Compound; System; Theory; Remark; Result
bare Si(100) in the p(2×2) buckled-dimer reconstruction; Ge2H6 adsorbed, A = 1.18 nm² per cell; transition-state theory on HSE06-D3(BJ)//r2SCAN+rVV10; not checked against measurements; "molecular desorption activation energy from the local Arrhenius slope at 250 °C 0.83 eV; lg(k_des/s⁻¹), molecular desorption, T = 150 °C 6.1; lg(k_des/s⁻¹), molecular desorption, T = 250 °C 8.1; lg(k_des/s⁻¹), molecular desorption, T = 350 °C 9.3; lg(k_des/s⁻¹), molecular desorption, T = 450 °C 10.2"
a-GaZnO (Ga:Zn = 1:5); "Zn atom (neighbours O at 1.93, 1.99, 2.02 and 2.05 Å; nearest metal Zn at 2.96 Å; 2.33 Å from the defect) at interstitial H (charge +1; as a hydroxyl; nearest metals Zn at 2.3 Å, Zn at 2.4 Å, Zn at 2.5 Å, Zn at 2.7 Å and Zn at 2.7 Å)"; r2SCAN ΔSCF; "not checked against measurements; a learned potential made the glass; includes a lasting rearrangement of the glass; without the cell's charged background, about 0.2 eV higher per unit of positive charge"; Zn 2p BE shift vs. mean Zn BE of the defect-free film 0.33 eV